DFT results

PtTi2SiGe [Pmc21]
functional: hybrid DFT (HSE06)
calculated band gap: 0.00 eV

BiCeO2Te [P21/m]
functional: optPBE-vdW
energy of formation: -1.99 eV/atom